First-principles data

## monoclinic Al3Ga2In3PN7 [Cm]
DFT-PBEsol results
energy of mixing from In3Ga2Al3P8 and In3Ga2Al3N8 in the Cm structure: 76.43 meV/atom